Computed values

## K₃H₂F in P3̄m1
HSE06 results
calculated band gap: 4.67 eV